Simulation summary

Formula, Space group, Functional, Result
CsTlSO₄, Cmcm, DFT (r2SCAN), hole effective mass along c 0.86 m_e; b-axis hole effective mass 1.2 m_e; hole mass along the a-axis 6.8 m_e
Cd₂PtO₄, Pbam, r2SCAN with spin–orbit coupling, magnitude of the valence-band spin splitting 0.00 meV; spin-splitting coefficient αVB 0.00 eV Å; spin splitting ΔCB 0.00 meV; spin-splitting coefficient αCB 0.00 eV Å
SrPdAu₂, R3̄m, DFT (r2SCAN), average atomic basin volume of strontium from Bader analysis 18.4 Å^3; average atomic basin volume of palladium from Bader analysis 19.9 Å^3; average atomic basin volume of gold from Bader analysis 22.9 Å^3
ScAl3, I4/mmm, DFT (r2SCAN), "ε″ (interband, 3 eV) 18; ε″ (interband, 5 eV) 10"